[rev-vdW-DF2] hydroxylated (001) surface of monoclinic ZrO2 with 7.5 bridging OH groups per nm², band of the rock of CH3 bonded to Si (mixed with the antisymmetric Si-C stretch of CH3 bonded to Si; the 2nd highest in wavenumber of 3 such; 2 modes per cell) at the reacting site after the step O-H* + SiMe3(NMe2) → O-SiMe3* + HNMe2, in-plane cell area of 1.1 nm² (remark: such values missed their lab check in r2SCAN+rVV10; the product may have lower forms): intensity-weighted band center in the harmonic approximation = 744 cm-1
[r2SCAN meta-GGA] ZrSiO4 (I41/amd), vacancy of O, net spin 0 μB at charge 0 and 1 μB at charge -1 (remark: such values missed their lab check): lattice relaxation energy in charge state 0, starting from the relaxed structure of charge state -1 = 0.72 eV, S (q = 0, from the q = -1 geometry) = 14, energy of the effective phonon mode at charge 0, 1D configuration coordinate for the 0/-1 transition = 38 meV, energy of the effective phonon mode at charge -1, 1D configuration coordinate for the 0/-1 transition = 32 meV, photoluminescence linewidth at 0 K for recombination of a valence-band hole with the defect in charge state -1 = 0.51 eV
[r²SCAN+rVV10] β2(2×4) GaAs (001) slab with an otherwise bare surface, reaction C2H5* + H* → C2H6(g) (recombinative desorption) at a threefold atom at the trench's edge and the dimer atom that it bears (Ga-C2H5 and As-H), A = 2.55 nm² per surface cell (remark: this method missed its lab check on barriers; a higher saddle may lie on the way; the surface rearranged as it relaxed): activation energy Ea = 1.69 eV, reverse activation barrier measured from the adsorbed final state = 1.92 eV
[HSE06 ΔSCF on r²SCAN+rVV10 geometries] amorphous Al2O3 with 7.2 OH per nm², C atom (bonded to 3 H and O) of intact adsorbed Hf(MeCp)2Me(OMe), coverage 0.45 per nm² (remark: not checked against measurements; one small patch, and a learned potential made the glass; the surface is metastable, as it has a lower form; a bond of the surface opens): core-level C 1s binding-energy shift (relative to C bonded to 3 H and O in gaseous Hf(MeCp)2Me(OMe)) = -0.27 eV
[r2SCAN meta-GGA] amorphous multicomponent oxide with In, Ga and Zn cations in a mole ratio of 2:3:1, Ga atom (bonded to 5 O; 3.93 Å from the defect) (the higher in coupling of 2 such) at an O vacancy holding one H (charge +1; as H on metal; the missing O was bonded to 2 Ga and 1 Zn; nearest metals Ga at 1.7 Å, Ga at 1.7 Å, Zn at 2.6 Å, Ga at 3.5 Å and Zn at 3.5 Å) (remark: such values missed their lab check; a learned potential made the glass; includes a lasting rearrangement of the glass): ⁷¹Ga C_Q = -7.5 MHz, electric field gradient asymmetry parameter = 0.80
[r²SCAN molecular dynamics] F/W(110) at a coverage of 3.5 atoms/nm², recoil ejection of WF from the surface, WF with its shared ligands kicked outward normal to the surface, its W bonded to 10 surface W atoms and its F atoms making 1 bonds to surface W, W 1.57 Å under the uppermost atom, 0.85 nm², 0 K, one run at 11.69 eV recoil: Ek of WF normal to the surface (t = 16.15 fs) = 10.42 eV, Ek of WF normal to the surface (t = 33.42 fs) = 8.71 eV, Ek of WF normal to the surface (t = 49.95 fs) = 7.10 eV, Ek of WF normal to the surface (t = 72.26 fs) = 4.79 eV, Ek of WF normal to the surface (t = 96.81 fs) = 3.14 eV, Ek of WF normal to the surface (t = 131.26 fs) = 1.73 eV
[PBE0-D3(BJ) on r²SCAN+rVV10 geometries] CaMgSi2O6 glass, reaction Si-O + HF → Si-F + H-O of one molecule with one Si-O bond, avg. over 3 typical bond sites (remark: the same calculation in r2SCAN+rVV10 missed its lab check on reaction energies; a learned potential made the glass; the search is unsure in glasses with a metal; many such bonds gave no path): ΔEr with respect to the isolated gas molecule and the empty glass host (exothermic if < 0) = -0.04 eV
[r2SCAN meta-GGA] aluminum nitride (AlN), vacancy-Be pair (V_N–Be_Al), charge +2, Cs symmetry, atom: the defect's Be, with 3 N as neighbours: highest single-atom vibrational wavenumber with all other atoms frozen = 690 cm-1, ν̃_E (intermediate-stiffness axis, all other atoms fixed) = 671 cm-1, lowest principal Einstein frequency of the atom with the rest of the lattice held fixed = 556 cm-1, Einstein frequency along the stiffest axis (all other atoms fixed, 72-site supercell, single k-point) = 690 cm-1
[B2GP-PLYP-D3(BJ)//ωB97X-D3(BJ)] gas-phase dissociative electron attachment e⁻ + PH2(hmds) → PH(hmds) + H⁻, hmds: bis(trimethylsilyl)amido (remark: not checked against measurements): minimum energy thermochemically required for the reaction at 0 K = 2.57 eV
[LAK on r²SCAN geometries] amorphous Ga-Zn-O with Ga:Zn = 5:1, Ga atom (bonded to 4 O; 3.91 Å from the defect) at an O vacancy holding one H (charge -1; as H on metal; the missing O was bonded to 3 Ga and 1 Zn; nearest metals Ga at 1.6 Å, Ga at 1.7 Å, Ga at 2.3 Å, Zn at 2.6 Å and Ga at 3.4 Å) (remark: such values missed their lab check; a learned potential made the glass; metals trap two of the electrons): ⁷¹Ga C_Q = -19.5 MHz
[DFT (PBEsol)] cobalt (Co) (Fm-3m, cubic), fully relaxed (111)[1-10] shear deformation: change in volume when sheared to 1.4% strain = 0.0 %, change in volume when sheared to 3.5% strain = 0.1 %, change in volume when sheared to 7% strain = 0.2 %, change in volume when sheared to 10.5% strain = 0.4 %, change in volume when sheared to 12.2% strain = 0.5 %, change in volume when sheared to 14% strain = 0.7 %
[r²SCAN on HSE06 geometries] A-type lanthanum oxide, Si-Ge pair (Si_La–Ge_La), charge -1, spin 1/2, about C1 symmetry, nucleus: La with 7 O at 2.39 to 2.88 Å, 3.48 Å from the atom with the most spin (remark: this charge is never the stable one; the isotropic part lacks core polarization): isotropic part of the ¹³⁹La hyperfine tensor = 69.4 MHz, axial component T of the ¹³⁹La A-tensor (A∥ = a_iso + 2T) = 12.8 MHz